Simulation summary

At the r²SCAN level, ErHSe [P-6m2] shows an EFG Vzz (H) of -0.50 ×10²¹ V/m², a ηQ(H) of 0.00, a modulus of the hydrogen nuclear quadrupole coupling e²Qq/h of 0.035 MHz, a highest ν_NQR(H) of 0.026 MHz, an EFG Vzz (Se) of 4.86 ×10²¹ V/m² and a ηQ(Se) of 0.00.

At the r²SCAN level, CaMg14Si [Amm2] shows an EFG Vzz (Ca) of 0.94 ×10²¹ V/m², a ηQ(Ca) of 0.88, a modulus of the calcium nuclear quadrupole coupling e²Qq/h of 0.924 MHz, a highest ν_NQR(Ca) of 0.182 MHz, an EFG Vzz (Si) of -3.67 ×10²¹ V/m² and a ηQ(Si) of 0.59.

At the r²SCAN level, BaSr5Ag6 [Cmmm] shows an EFG Vzz (Ba) of -0.54 ×10²¹ V/m², a ηQ(Ba) of 0.55, a modulus of the barium nuclear quadrupole coupling e²Qq/h of 3.09 MHz and a highest ν_NQR(Ba) of 1.62 MHz.

At the r²SCAN level, Pd₈AlSb₂ [C2/m] shows an EFG Vzz (Al) of -1.63 ×10²¹ V/m², a ηQ(Al) of 0.91, a modulus of the aluminum nuclear quadrupole coupling e²Qq/h of 5.79 MHz, a highest ν_NQR(Al) of 1.55 MHz, an EFG Vzz (Sb) of 6.07 ×10²¹ V/m² and a ηQ(Sb) of 0.17.

According to r²SCAN, Sr₂Ag₂Sn [P4/mbm] has an EFG Vzz (Sr) of -1.34 ×10²¹ V/m², a ηQ(Sr) of 0.78, a modulus of the strontium nuclear quadrupole coupling e²Qq/h of 9.89 MHz, a highest ν_NQR(Sr) of 1.57 MHz, an EFG Vzz (Ag) of 10.7 ×10²¹ V/m² and a ηQ(Ag) of 0.05.

At the r²SCAN level, Sc2Mn3Ni [P63/mmc] shows an EFG Vzz (Sc) of 1.30 ×10²¹ V/m², a ηQ(Sc) of 0.12, a modulus of the scandium nuclear quadrupole coupling e²Qq/h of 6.92 MHz, a highest ν_NQR(Sc) of 1.48 MHz, an EFG Vzz (Mn) of -2.49 ×10²¹ V/m² and a ηQ(Mn) of 0.28.

At the r²SCAN level, NbPd2Pt5 [I4/mmm] shows an EFG Vzz (Nb) of -2.35 ×10²¹ V/m², a ηQ(Nb) of 0.00, a modulus of the niobium nuclear quadrupole coupling e²Qq/h of 18.2 MHz, a highest ν_NQR(Nb) of 3.03 MHz, an EFG Vzz (Pd) of 1.45 ×10²¹ V/m² and a ηQ(Pd) of 0.00.

At the r²SCAN level, HfTiInC [P-3m1] shows an EFG Vzz (Hf) of 13.4 ×10²¹ V/m², a ηQ(Hf) of 0.00, a modulus of the hafnium nuclear quadrupole coupling e²Qq/h of 1092 MHz, a highest ν_NQR(Hf) of 234 MHz, an EFG Vzz (Ti) of 2.23 ×10²¹ V/m² and a ηQ(Ti) of 0.00.